At the RPBE ΔSCF on r2SCAN+rVV10 geometries level, a surface Ti atom (bonded to 5 N, and to O of the adsorbate; level with the adsorbate-free surface's top heavy atom; one of 2 alike) beside reacted HCOOH (split into CHO2 (on Ti) and H (on N)) on bare TiN(100) (coverage 0.86 per nm²) (remark: its lab check passed, but had no case like this; other products may be lower) shows a Ti 2p3/2 relative binding energy (substrate line set to zero) of 0.21 eV.